- RbK2CmV2O8 (P-3m1): r2SCAN V/N 17.2 A^3/atom
- RbZnNiCl$_{6}$ (C2, #5): r2SCAN+U+rVV10 V/N 26.7 A^3/atom